Simulation summary

SnGe2SiSe8 (space group P-4), +1% biaxial strain in the (100) plane | HSE06 | calculated minimum direct energy gap 2.724 eV | strain energy Es 0.724 meV atom⁻¹ | average in-plane stress (σxx + σyy)/2 (tensile > 0) 0.441 GPa
Cr2B3 (space group Cmcm), +3.6% shear strain between [100] and [001] | OFR2 | mean density of states in a window of roughly ±0.2 eV centred on EF 0.623 states/eV per atom
Al2NiPtCo4 (space group Cmmm, no. 65) | PBEsol | V/N 11.7 Å^3/atom
Al2BeSiN4 (space group I-42m, no. 121) | HSE06 | bulk modulus B 223 GPa